Computed values

a-InGaZnO₄ obtained at a quenching rate of 270 K ps⁻¹, Zn atom (bonded to 4 O; 2.91 Å from the defect) at an O vacancy holding one H (charge +1; as H on metal; the missing O was bonded to 1 Ga and 3 Zn; nearest metals Ga at 1.8 Å, Zn at 2.1 Å, Zn at 2.3 Å, Zn at 2.8 Å and Zn at 2.9 Å) by r²SCAN (remark: not checked against measurements; a learned potential made the glass; without the cell's charged background, about 0.2 eV higher per unit of positive charge; with the core hole its sign may differ) => initial-state Zn 1s binding-energy shift (relative to its element's mean in the defect-free film) 0.08 eV, initial-state Zn 1s binding-energy shift (relative to the same atom without the defect) 0.09 eV